Calculated properties

gas-phase dissociative ionization e⁻ + CH3CO → CH2=C=O⁺ + H + 2 e⁻, parent molecule: acetyl radical by r2SCAN-D4//ωB97X-D3(BJ) (remark: not checked against measurements) -> thermochemical threshold at 0 K 11.24 eV
the gas-phase dissociative ionization e⁻ + RhOF → RhO + F⁺ + 2 e⁻ by CCSD(T)//ωB97X-D3(BJ) (remark: not checked against measurements; some of this molecule's thresholds have a large triples correction) -> thermochemical threshold at 0 K 21.46 eV